At the rev-vdW-DF2 level, MoO(EtCp) adsorbed on Mo(110) shows a shortest Mo(adsorbate)–Mo(surface) bond length of 2.42 Å, a shortest adsorbate-to-substrate C–Mo bond distance of 2.26 Å, a shortest adsorbate-to-substrate H–Mo bond distance of 2.13 Å, a shortest adsorbate-to-substrate O–Mo bond distance of 2.10 Å, a longest intra-adsorbate C-C bond length of 1.53 Å and a maximum Mo–C bond distance in the adsorbate of 2.40 Å.